DFT results

Formula	Space group	System	Theory	Result
potassium sodium chloride K2NaCl3	P-3m1	-1.5% biaxial strain in the (0001) plane	HSE06@PBE	computed band gap 6.5 eV
ordered W0.5Mo0.5	P4/mmm	-	PBE	formation energy 0.0 eV per atom